Simulation summary

CaGa3O7Y (Cmm2)
functional: HSE06
computed min. direct gap: 4.95 eV
bandgap calculated with spin–orbit coupling (SOC): 4.95 eV

CaFS (Cmce)
functional: r2SCAN
computed min. direct gap: 2.56 eV

Tl3Mn2PaSe6 (C2/m)
functional: r²SCAN+rVV10
computed min. direct gap: 1.22 eV
bandgap calculated with spin–orbit coupling (SOC): 1.08 eV

C10H8O6Pb (C2/c)
functional: HSE06
computed min. direct gap: 5.21 eV
bandgap calculated with spin–orbit coupling (SOC): 5.07 eV
computed smallest direct gap including spin–orbit coupling (SOC): 5.14 eV